First-principles data

With r2SCAN meta-GGA, we obtain for ErAl3C3 in P63/mmc (remark: has imaginary modes; may be too low, without LO-TO splitting) a highest phonon frequency ω_max of 859 cm-1. With r²SCAN with spin–orbit coupling, we obtain for negative charge carriers (e⁻) in alpha-AlBaF5 a peak thermoelectric power factor per relaxation time at 300 K of 2.9 ×10¹⁰ W/(m K² s), a peak thermoelectric power factor per relaxation time at 600 K of 8.3 ×10¹⁰ W/(m K² s) and a peak thermoelectric power factor per relaxation time at 900 K of 14 ×10¹⁰ W/(m K² s). Calculations on holes in InYLa2O6 in P2_1/c with HSE06 with spin–orbit coupling yield a Seebeck coefficient (1e+18 cm⁻³ doping, 300 K) of 615 uV/K, a Seebeck coefficient (1e+19 cm⁻³ doping, 300 K) of 420 uV/K, a Seebeck coefficient (1e+20 cm⁻³ doping, 300 K) of 253 uV/K and a Seebeck coefficient (1e+21 cm⁻³ doping, 300 K) of 125 uV/K. Calculations on LiTa3O8 in P21/c with r2SCAN meta-GGA yield an rms vibrational amplitude of lithium along a single axis at T = 298 K of 0.142 angstrom, an rms vibrational amplitude of tantalum along a single axis at T = 298 K of 0.062 angstrom and an rms vibrational amplitude of oxygen along a single axis at T = 298 K of 0.077 angstrom. With r2SCAN meta-GGA, we obtain for RbUO11N3 in R-3c a static relative permittivity of 4.6. With r2SCAN meta-GGA, we obtain for MnMg2CaS4 in I4/mmm (at 300 kelvin) a median phonon mean free path for heat conduction of 6.6 nm, a median group velocity v_g of the heat carriers of 3.3 km/s and a median phonon scattering time for heat-carrying modes of 2.3 ps. With r2SCAN meta-GGA, we obtain for CuEr2B4O10 in P2_1/c a root mean square displacement (RMSD) of Er along the crystallographic a axis at 298 K of 0.062 angstrom, an rms displacement of Er along the b axis at 298 K of 0.056 angstrom, a 298 K rms displacement ⟨u_c²⟩^(1/2) of erbium atoms of 0.054 angstrom, a root mean square displacement (RMSD) of Cu along the crystallographic a axis at 298 K of 0.058 angstrom, an rms displacement of Cu along the b axis at 298 K of 0.082 angstrom and a 298 K rms displacement ⟨u_c²⟩^(1/2) of copper atoms of 0.057 angstrom. With r2SCAN meta-GGA, we obtain for perovskite CeSrO3 (at 300 kelvin) a frequency at 50% cumulative lattice thermal conductivity for 100 nm grains of 57 cm-1 and a frequency at 90% cumulative lattice thermal conductivity for 100 nm grains of 252 cm-1. With r2SCAN meta-GGA, we obtain for Cr4InAgS8 in F-43m (remark: without LO-TO splitting) a top zone-centre optical mode of 384 cm-1. With r²SCAN with spin–orbit coupling, we obtain for holes in SnZnO2 in C2/m a Seebeck coefficient (1e+18 cm⁻³ doping, 900 K) of 824 uV/K, a Seebeck coefficient (1e+19 cm⁻³ doping, 900 K) of 625 uV/K, a Seebeck coefficient (1e+20 cm⁻³ doping, 900 K) of 427 uV/K and a Seebeck coefficient (1e+21 cm⁻³ doping, 900 K) of 233 uV/K. With r2SCAN meta-GGA, we obtain for o-Ni4B3 an rms vibrational amplitude of nickel along a single axis at T = 0 K of 0.039 angstrom and an rms vibrational amplitude of boron along a single axis at T = 0 K of 0.058 angstrom. Calculations on Pt3MgO6 in Cmmm (at 300 kelvin) with r2SCAN meta-GGA yield a phonon thermal conductivity along the a axis of 30 W/(m·K), a κ_ph ∥ b of 23 W/(m·K) and a κ_lat (c axis) of 38 W/(m·K).